DFT results

Ru4Sc3Ta (I4/mmm, tetragonal) / DFT (r2SCAN) / unscreened free-carrier plasma energy ħω_p: 5.80 eV / smallest eigenvalue of the unscreened plasma frequency tensor: 5.59 eV / ħω of the lowest plasmon: 12.10 eV / αs (opaque sample): 45 % / T_lum (film thickness 10 nm): 23 % / spectral extent of optical hyperbolicity: 0.00 eV
SrRh2GaGe (P4/nmm) / DFT (r2SCAN) / unscreened free-carrier plasma energy ħω_p: 4.28 eV / smallest eigenvalue of the unscreened plasma frequency tensor: 3.80 eV / ħω of the lowest plasmon: 13.86 eV / −Re(ε)/Im(ε) at a wavelength of 633 nm: 0.30 / αs (opaque sample): 39 % / T_lum (film thickness 10 nm): 30 %
FeGa2Rh5 (I4/mmm, tetragonal) / DFT (r2SCAN) / unscreened free-carrier plasma energy ħω_p: 4.04 eV / −Re(ε)/Im(ε) at a wavelength of 633 nm: 0.21 / αs (opaque sample): 33 % / T_lum (film thickness 10 nm): 14 % / spectral extent of optical hyperbolicity: 0.00 eV / ⟨ε2^inter⟩ (800–2500 nm): 58
Ag2Sr3 (P4/mbm, tetragonal) / DFT (r2SCAN) / unscreened free-carrier plasma energy ħω_p: 2.64 eV / smallest eigenvalue of the unscreened plasma frequency tensor: 2.51 eV / ħω of the lowest plasmon: 4.27 eV / width of the transparent window on the high-energy side of the plasmon: 0.00 eV / −Re(ε)/Im(ε) at a wavelength of 633 nm: 1.0 / αs (opaque sample): 32 %
AlTi7 (Fm-3m, cubic) / DFT (r2SCAN) / unscreened free-carrier plasma energy ħω_p: 3.28 eV / smallest eigenvalue of the unscreened plasma frequency tensor: 3.17 eV / ħω of the lowest plasmon: 16.75 eV / −Re(ε)/Im(ε) at a wavelength of 633 nm: 0.09 / αs (opaque sample): 40 % / T_lum (film thickness 10 nm): 25 %
InVZn2 (P4/mmm, tetragonal) / DFT (r2SCAN) / unscreened free-carrier plasma energy ħω_p: 3.09 eV / smallest eigenvalue of the unscreened plasma frequency tensor: 2.84 eV / ħω of the lowest plasmon: 13.48 eV / αs (opaque sample): 47 % / T_lum (film thickness 10 nm): 20 % / spectral extent of optical hyperbolicity: 0.00 eV
Ge4SnSr2Zn3 (P-4m2, tetragonal) / DFT (r2SCAN) / unscreened free-carrier plasma energy ħω_p: 5.48 eV / smallest eigenvalue of the unscreened plasma frequency tensor: 0.66 eV / ħω of the lowest plasmon: 13.16 eV / αs (opaque sample): 40 % / T_lum (film thickness 10 nm): 20 % / spectral extent of optical hyperbolicity: 0.70 eV
Ba6Mg5Zn (Cmmm) / DFT (r2SCAN) / unscreened free-carrier plasma energy ħω_p: 3.47 eV / smallest eigenvalue of the unscreened plasma frequency tensor: 3.13 eV / ħω of the lowest plasmon: 7.78 eV / −Re(ε)/Im(ε) at a wavelength of 633 nm: 0.12 / αs (opaque sample): 41 % / T_lum (film thickness 10 nm): 36 %
IrRhScSn (I-4m2, tetragonal) / DFT (r2SCAN) / unscreened free-carrier plasma energy ħω_p: 5.06 eV / smallest eigenvalue of the unscreened plasma frequency tensor: 2.38 eV / ħω of the lowest plasmon: 14.05 eV / αs (opaque sample): 45 % / T_lum (film thickness 10 nm): 25 % / spectral extent of optical hyperbolicity: 0.87 eV
CaLa2S4Y (P2/m, monoclinic) / DFT (r2SCAN) / unscreened free-carrier plasma energy ħω_p: 4.31 eV / smallest eigenvalue of the unscreened plasma frequency tensor: 4.07 eV / ħω of the lowest plasmon: 11.82 eV / −Re(ε)/Im(ε) at a wavelength of 633 nm: 0.60 / αs (opaque sample): 42 % / T_lum (film thickness 10 nm): 75 %
Mn2NiZn (P4mm, tetragonal) / DFT (r2SCAN) / unscreened free-carrier plasma energy ħω_p: 3.67 eV / smallest eigenvalue of the unscreened plasma frequency tensor: 0.82 eV / ħω of the lowest plasmon: 13.47 eV / αs (opaque sample): 44 % / T_lum (film thickness 10 nm): 19 % / spectral extent of optical hyperbolicity: 0.35 eV
BaIn2Sn2 (I4/mmm, tetragonal) / DFT (r2SCAN) / unscreened free-carrier plasma energy ħω_p: 3.95 eV / smallest eigenvalue of the unscreened plasma frequency tensor: 2.24 eV / ħω of the lowest plasmon: 10.81 eV / −Re(ε)/Im(ε) at a wavelength of 633 nm: 0.04 / αs (opaque sample): 35 % / T_lum (film thickness 10 nm): 19 %
HfZrAsP (P63mc) / DFT (r2SCAN) / unscreened free-carrier plasma energy ħω_p: 3.07 eV / smallest eigenvalue of the unscreened plasma frequency tensor: 2.41 eV / ħω of the lowest plasmon: 19.15 eV / αs (opaque sample): 46 % / T_lum (film thickness 10 nm): 26 % / spectral extent of optical hyperbolicity: 0.00 eV
Au5Ba (R32, rhombohedral) / DFT (r2SCAN) / unscreened free-carrier plasma energy ħω_p: 4.11 eV / smallest eigenvalue of the unscreened plasma frequency tensor: 3.77 eV / −Re(ε)/Im(ε) at a wavelength of 633 nm: 0.67 / αs (opaque sample): 41 % / T_lum (film thickness 10 nm): 41 % / spectral extent of optical hyperbolicity: 0.00 eV
Cu2GaPdSr (Imm2, orthorhombic) / DFT (r2SCAN) / unscreened free-carrier plasma energy ħω_p: 5.05 eV / smallest eigenvalue of the unscreened plasma frequency tensor: 3.88 eV / ħω of the lowest plasmon: 11.63 eV / −Re(ε)/Im(ε) at a wavelength of 633 nm: 0.88 / αs (opaque sample): 31 % / T_lum (film thickness 10 nm): 37 %
AlLaNiPd (P63mc, hexagonal) / DFT (r2SCAN) / unscreened free-carrier plasma energy ħω_p: 4.64 eV / smallest eigenvalue of the unscreened plasma frequency tensor: 3.72 eV / ħω of the lowest plasmon: 12.47 eV / αs (opaque sample): 40 % / T_lum (film thickness 10 nm): 28 % / spectral extent of optical hyperbolicity: 0.00 eV
Mn4Nb3Ta (P4/mmm, tetragonal) / DFT (r2SCAN) / unscreened free-carrier plasma energy ħω_p: 4.87 eV / smallest eigenvalue of the unscreened plasma frequency tensor: 4.56 eV / ħω of the lowest plasmon: 10.99 eV / αs (opaque sample): 41 % / T_lum (film thickness 10 nm): 9 % / spectral extent of optical hyperbolicity: 0.00 eV
Ag2La3Pd6 (Im-3m, cubic) / DFT (r2SCAN) / unscreened free-carrier plasma energy ħω_p: 1.70 eV / ħω of the lowest plasmon: 9.56 eV / −Re(ε)/Im(ε) at a wavelength of 633 nm: 0.04 / αs (opaque sample): 46 % / T_lum (film thickness 10 nm): 25 % / ⟨ε2^inter⟩ (800–2500 nm): 34
Pd3In2P (Cmcm) / DFT (r2SCAN) / unscreened free-carrier plasma energy ħω_p: 4.64 eV / smallest eigenvalue of the unscreened plasma frequency tensor: 4.19 eV / ħω of the lowest plasmon: 11.22 eV / −Re(ε)/Im(ε) at a wavelength of 633 nm: 0.24 / αs (opaque sample): 40 % / T_lum (film thickness 10 nm): 30 %
Cu5Pd7Y (Imm2, orthorhombic) / DFT (r2SCAN) / unscreened free-carrier plasma energy ħω_p: 3.93 eV / smallest eigenvalue of the unscreened plasma frequency tensor: 3.67 eV / ħω of the lowest plasmon: 7.88 eV / −Re(ε)/Im(ε) at a wavelength of 633 nm: 0.19 / αs (opaque sample): 38 % / T_lum (film thickness 10 nm): 24 %
PdIn3Sn (C2/m) / DFT (r2SCAN) / unscreened free-carrier plasma energy ħω_p: 5.69 eV / smallest eigenvalue of the unscreened plasma frequency tensor: 5.18 eV / ħω of the lowest plasmon: 11.74 eV / −Re(ε)/Im(ε) at a wavelength of 633 nm: 0.83 / αs (opaque sample): 23 % / T_lum (film thickness 10 nm): 17 %
MnPd7Te2 (I4/mmm, tetragonal) / DFT (r2SCAN) / unscreened free-carrier plasma energy ħω_p: 3.65 eV / smallest eigenvalue of the unscreened plasma frequency tensor: 3.49 eV / −Re(ε)/Im(ε) at a wavelength of 633 nm: 0.25 / αs (opaque sample): 39 % / T_lum (film thickness 10 nm): 21 % / spectral extent of optical hyperbolicity: 0.00 eV
Ag3Cl10Rb4 (I4/mmm, tetragonal) / r²SCAN+rVV10 / unscreened free-carrier plasma energy ħω_p: 2.45 eV / smallest eigenvalue of the unscreened plasma frequency tensor: 0.28 eV / ħω of the lowest plasmon: 2.06 eV / width of the transparent window on the high-energy side of the plasmon: 3.56 eV / −Re(ε)/Im(ε) at a wavelength of 633 nm: 0.17 / αs (opaque sample): 59 %
HgMg2 (Pnma, orthorhombic) / DFT (r2SCAN) / unscreened free-carrier plasma energy ħω_p: 6.40 eV / smallest eigenvalue of the unscreened plasma frequency tensor: 6.24 eV / ħω of the lowest plasmon: 9.94 eV / −Re(ε)/Im(ε) at a wavelength of 633 nm: 0.93 / αs (opaque sample): 21 % / T_lum (film thickness 10 nm): 16 %
Ca2Ge3Ni4P (P4mm, tetragonal) / DFT (r2SCAN) / unscreened free-carrier plasma energy ħω_p: 4.80 eV / ħω of the lowest plasmon: 17.03 eV / αs (opaque sample): 43 % / T_lum (film thickness 10 nm): 43 % / spectral extent of optical hyperbolicity: 0.00 eV / ⟨ε2^inter⟩ (800–2500 nm): 20
GeSSe2Y4 (P2/m, monoclinic) / DFT (r2SCAN) / unscreened free-carrier plasma energy ħω_p: 4.17 eV / smallest eigenvalue of the unscreened plasma frequency tensor: 3.71 eV / ħω of the lowest plasmon: 16.71 eV / αs (opaque sample): 56 % / T_lum (film thickness 10 nm): 55 % / spectral extent of optical hyperbolicity: 0.00 eV
GaPdZr (P63/mmc, hexagonal) / DFT (r2SCAN) / unscreened free-carrier plasma energy ħω_p: 3.86 eV / smallest eigenvalue of the unscreened plasma frequency tensor: 3.39 eV / ħω of the lowest plasmon: 14.79 eV / αs (opaque sample): 43 % / T_lum (film thickness 10 nm): 25 % / spectral extent of optical hyperbolicity: 0.00 eV
Ca2Ag5Zn4 (Fmmm) / DFT (r2SCAN) / unscreened free-carrier plasma energy ħω_p: 5.22 eV / smallest eigenvalue of the unscreened plasma frequency tensor: 4.66 eV / ħω of the lowest plasmon: 9.01 eV / −Re(ε)/Im(ε) at a wavelength of 633 nm: 1.6 / αs (opaque sample): 23 % / T_lum (film thickness 10 nm): 40 %
CuHf2Zn3 (Pmm2, orthorhombic) / DFT (r2SCAN) / unscreened free-carrier plasma energy ħω_p: 4.83 eV / smallest eigenvalue of the unscreened plasma frequency tensor: 4.01 eV / ħω of the lowest plasmon: 15.82 eV / −Re(ε)/Im(ε) at a wavelength of 633 nm: 0.23 / αs (opaque sample): 44 % / T_lum (film thickness 10 nm): 33 %
AgCa4Zn3 (R-3m, rhombohedral) / DFT (r2SCAN) / unscreened free-carrier plasma energy ħω_p: 5.19 eV / ħω of the lowest plasmon: 7.24 eV / −Re(ε)/Im(ε) at a wavelength of 633 nm: 0.72 / αs (opaque sample): 28 % / T_lum (film thickness 10 nm): 48 % / spectral extent of optical hyperbolicity: 0.00 eV
Cu4La3P4 (Immm, orthorhombic) / DFT (r2SCAN) / unscreened free-carrier plasma energy ħω_p: 2.65 eV / smallest eigenvalue of the unscreened plasma frequency tensor: 2.31 eV / ħω of the lowest plasmon: 15.07 eV / αs (opaque sample): 54 % / T_lum (film thickness 10 nm): 29 % / spectral extent of optical hyperbolicity: 0.00 eV
PdSnSr2 (Amm2, orthorhombic) / DFT (r2SCAN) / unscreened free-carrier plasma energy ħω_p: 3.11 eV / smallest eigenvalue of the unscreened plasma frequency tensor: 1.75 eV / ħω of the lowest plasmon: 6.62 eV / −Re(ε)/Im(ε) at a wavelength of 633 nm: 0.33 / αs (opaque sample): 51 % / T_lum (film thickness 10 nm): 43 %